Simulation summary

Compound, System, Functional, Remark, Result
SiCl3* → SiCl2* + Cl* on Ir(111), -, RPBE//rev-vdW-DF2, not checked against measurements, reaction energy for separately adsorbed reactants and products -0.23 eV
amorphous SiO2 with 4.1 OH per 100 Å² of surface, "reaction triazole → C2H2N3* + H* (by N-H scission, opening one of the surface's Si-O bonds; triazole = 1,2,4-triazole), 1.45 nm² supercell", rev-vdW-DF2//r2SCAN+rVV10, not checked against measurements; one patch of a glass that a learned potential made; the slab has a lower form, adsorbed-product state energy with respect to the isolated reactants -0.01 eV
clean copper (111) surface, "reaction RuO4 → RuO4* (between the inhibitors) at a full inhibitor layer of benzotriazole (bound by benzotriazole → C6H4N3* + ½ H2; 4.7 per nm²), less one molecule per cell,, 1.48 nm² supercell", optB88-vdW//r2SCAN+rVV10, "not checked against measurements; the inhibitors move aside, over an unknown barrier", adsorbed-product state energy with respect to the isolated reactants -2.16 eV
otherwise H-covered Si(001)-2×1, "reaction BH2* + H* → BH* + H2(g) (elimination from an adsorbed fragment; the group's H leaves with the other site's H) at the two atoms of one dimer (Ge-BH2 and Ge-H), 2.36 nm² cell", HSE06-D3(BJ)//r2SCAN+rVV10, not checked against measurements; other bonds change too; the initial surface has a lower form; the surface rearranged as it relaxed, "energy change of reaction, final state = separated products 1.41 eV; surface reaction energy excluding product desorption 1.37 eV"
surface decomposition of CH3C(CH3)N* to CH3C(CH2)N* + H* on the Al termination of Al3Ta(110), -, RPBE//rev-vdW-DF2, not checked against measurements, reaction energy for separately adsorbed reactants and products 1.05 eV
amorphous ZrO2, "reaction Zr-O + HCl → Zr-Cl + H-O of one molecule with one Zr-O bond, lowest found in a search over such bonds", rev-vdW-DF2 on r2SCAN+rVV10 geometries, the same calculation in r2SCAN+rVV10 missed its lab check on reaction energies; a learned potential made the glass; the search is unsure in glasses with a metal; includes a lasting rearrangement of the glass, overall reaction energy from the free gas molecule and guest-free glass to the product (negative if downhill) -0.59 eV
amorphous Al2O3 with 7.2 OH per 100 Å² of surface, "reaction [C2H5O]* + MoCl5 → Cl* + [C2H5O]MoCl4 at a full inhibitor layer of ethanol (bound by EtOH + OH* → C2H5O* + H2O; 5.4 per nm²), less one molecule per cell,, 1.11 nm² supercell", optB88-vdW//r2SCAN+rVV10, not checked against measurements; one patch of a glass that a learned potential made; the slab has a lower form, net reaction energy with reactants and products at infinite separation 0.40 eV
hydrogenated amorphous silicon-carbon alloy (a-SiC:H) with 42 at.% H (model composition Si40C44H60), "reaction Si-Si + H2O → Si-OH + H-Si of one molecule with one Si-Si bond, arithmetic mean across 3 typical bonds", rev-vdW-DF2 on r2SCAN+rVV10 geometries, the same calculation in r2SCAN+rVV10 missed its lab check on reaction energies; the glass is a bond-switching model; many such bonds gave no path, overall reaction energy from the free gas molecule and guest-free glass to the product (negative if downhill) 0.26 eV
CH3CHOH* → CH2CHOH* + H* on Ni(111), -, rev-vdW-DF2, not checked against measurements, reaction energy for separately adsorbed reactants and products -0.29 eV
the reaction MoCp(CO)2(NO)* → MoCp(CO)(NO)* + CO* on Mo(321), -, optB88-vdW//rev-vdW-DF2, this method puts whole depositions too far uphill, reaction energy for separately adsorbed reactants and products -0.18 eV
clean ruthenium (0001) surface, "reaction [C4H9N]H* + Ru(EtCp)2 → [C4H9N]Ru(EtCp)* + EtCpH (Ru(EtCp)2 = bis(ethylcyclopentadienyl)ruthenium) at a full inhibitor layer of butylamine (bound by BuNH2 → C4H10N* + ½ H2; 2.5 per nm²), 1.57 nm² supercell", rev-vdW-DF2//r2SCAN+rVV10, not checked against measurements, adsorbed-product state energy with respect to the isolated reactants 1.22 eV
"GaP (001) (2x4 mixed-dimer reconstruction, otherwise clean)", "reaction H* + H* → H2(g) (recombinative desorption) at the two atoms of one dimer (Ga-H and P-H), 2.36 nm² surface cell", HSE06-D3(BJ)//r2SCAN+rVV10, not checked against measurements; the surface rearranged as it relaxed, "energy change of reaction, final state = separated products 0.61 eV; surface reaction energy excluding product desorption 0.53 eV; product desorption energy 0.08 eV"
"breakup of surface-bound C2H5 into surface-bound CH3CH and H fragments on (021)-oriented, Si-terminated C49 TiSi2 (crystal axes chosen so that a < c < b)", -, rev-vdW-DF2, not checked against measurements, reaction energy for separately adsorbed reactants and products 0.48 eV
bare amorphous InGaZnO4 surface, "etch step (*F)2(*O)2(*OH)GaF → the surface without it + GaF3(g) (GaF3 leaving; once the site has reacted with 3 HF), 1.16 nm² surface cell", r2SCAN+rVV10, not checked against measurements; one patch of a glass that a learned potential made; other bonds change too, reaction energy with the separated products as the final state 3.58 eV
amorphous HfO2 with 6.7 OH per 100 Å² of surface, "reaction O-H* + HfCl4 → O-HfCl3* + HCl at a full inhibitor layer of CF3COOH (bound by CF3COOH + OH* → C2O2F3* + H2O; 4.2 per nm²), less one molecule per cell,, 1.19 nm² supercell", ωB97M-V//r2SCAN+rVV10, not checked against measurements; one patch of a glass that a learned potential made, net reaction energy with reactants and products at infinite separation 0.27 eV
adsorbate-free anatase TiO2(101), "etch step *TiBr + HBr(g) → *TiBr-Br + H (on 1 O) (HBr splitting its H-Br bond; once the site has reacted with 1 HBr), 1.16 nm² surface cell", r2SCAN+rVV10, not checked against measurements; other bonds change too; the product isn't quite the equation's, reaction energy ΔE_r (product relative to isolated reactants) -1.18 eV
SiCl3I(ads) → SiCl3(ads) + I(ads) on Si-terminated IrSi(011) (axes b < a < c), -, rev-vdW-DF2, not checked against measurements, reaction energy for separately adsorbed reactants and products -1.73 eV
"Si(100)-(2×1), with one H on each dimer atom", "reaction Si-H* + Hf(MeCp)2Me(OMe) → Si-OMe* + HfH(MeCp)2Me (Hf(MeCp)2Me(OMe) = methoxo(methyl)bis(methylcyclopentadienyl)hafnium), 1.18 nm² cell", HSE06-D3(BJ)//r2SCAN+rVV10, not checked against measurements, net reaction energy with reactants and products at infinite separation 0.60 eV
elementary step C2H2_ad → 2 CH_ad on Si-terminated Mo3Si(110), -, optB88-vdW//rev-vdW-DF2, not checked against measurements, reaction energy for separately adsorbed reactants and products 0.40 eV
reaction Co(tmeda)Cl2* → Co(CH3N(CH3)CH2CHN(CH3)CH3)Cl2* + H* on Al/Co-terminated CoAl(110), tmeda: tetramethylethylenediamine, rev-vdW-DF2, this method puts whole depositions too far uphill, reaction energy for separately adsorbed reactants and products -0.59 eV
the reaction Ru(tmm)(CO)2* → Ru(CO)2* + tmm* on Al-terminated RuAl(100), tmm: trimethylenemethane, rev-vdW-DF2, this method puts whole depositions too far uphill; a bond is so stretched that an adsorbate may be little more than its pieces, reaction energy for separately adsorbed reactants and products -0.29 eV
the reaction SiN(CH3)2* → N(CH3)2* + Si* on Si-terminated NiSi2(111), -, optB88-vdW//rev-vdW-DF2, not checked against measurements, reaction energy for separately adsorbed reactants and products -0.17 eV
the reaction NiCl* → Ni* + Cl* on Al/Ni-terminated NiAl(110) precovered with 6.4 CH per nm², 0.94 nm² cell, optB88-vdW//rev-vdW-DF2, this method puts whole depositions too far uphill; the surface itself rearranges; the layer rearranges into a lower form than its reference; the layer has a lower arrangement that the search missed, reaction energy for separately adsorbed reactants and products -0.26 eV
reaction of adsorbed Si2H6 with adsorbed Cl to form adsorbed SiH3SiH2 and HCl on the Si-terminated (210) surface of TiSi (lattice constants b < c < a), -, optB88-vdW//rev-vdW-DF2, not checked against measurements; an adsorbate has partly split, reaction energy for separately adsorbed reactants and products 1.04 eV
"Ta–Cl bond cleavage in adsorbed TaCl, leaving Ta* and Cl*, on TaSi2(10-12) with Si termination", -, RPBE//rev-vdW-DF2, this method puts whole depositions too far uphill, reaction energy for separately adsorbed reactants and products 1.46 eV
W(110) with 8.0 F/nm² on the terrace, "etch step *WO2F + *F → WO2F2(g) (the W is an adatom, and takes F from the terrace), 1.13 nm² surface cell", r2SCAN+rVV10, not checked against measurements, reaction energy with the separated products as the final state 4.10 eV; reaction energy excluding product desorption 0.12 eV; E_des of the gaseous product 3.98 eV
adsorbate-free GaAs(110), "reaction Bi (adatom) + As (top layer) → Bi (top layer) + As (adatom) (an adatom's exchange into the top layer), 1.35 nm² surface cell", rev-vdW-DF2//r2SCAN+rVV10, not checked against measurements, reaction energy (ΔE_rxn) 0.77 eV
amorphous Si3N4 with 4.3 NH2 and 4.3 NH per nm², "reaction Mo(PhEt)2 → Mo(PhEt)* + PhEt (Mo(PhEt)2 = bis(ethylbenzene)molybdenum) at a full inhibitor layer of acetic acid (bound by AcOH + NH2* → C2H3O2* + NH3; 4.3 per nm²), less one molecule per cell,, 1.16 nm² cell", optB88-vdW//r2SCAN+rVV10, not checked against measurements; its edge-sharing tetrahedra may be unusually reactive; one patch of a glass that a learned potential made; other bonds change too; the slab has a lower form, net reaction energy with reactants and products at infinite separation 0.37 eV
Cu2O(100) with 5.6 bridging OH per nm² (a model of copper's native oxide), "reaction [C2H3O2]* + MoCl5 → Cl* + [C2H3O2]MoCl4* at a full inhibitor layer of acetic acid (bound by AcOH + OH* → C2H3O2* + H2O; 5.6 per nm²), 1.43 nm² cell", optB88-vdW//r2SCAN+rVV10, not checked against measurements, adsorbed-product state energy with respect to the isolated reactants -0.70 eV
the reaction CH2N* → HCN* + H* on Al/Rh-terminated RhAl(110), -, RPBE//rev-vdW-DF2, not checked against measurements, reaction energy for separately adsorbed reactants and products 0.28 eV
Langmuir–Hinshelwood reaction between Al(CH3CH(CH2)CH3)2* and ScI3* yielding Al(CH3CH(CH2)CH3)2I* and ScI2* on the Al/Sc-terminated Al3Sc(111) slab, -, rev-vdW-DF2, this method puts whole depositions too far uphill; an adsorbate has partly split, reaction energy for separately adsorbed reactants and products 0.84 eV
Nb(110) with 3.3 F/nm² on the terrace, "etch step *NbOF + *F → NbOF2(g) (the Nb is an adatom, and takes F from the terrace), 1.23 nm² surface cell", rev-vdW-DF2//r2SCAN+rVV10, not checked against measurements; the open-shell product is less sure, reaction energy with the separated products as the final state 4.41 eV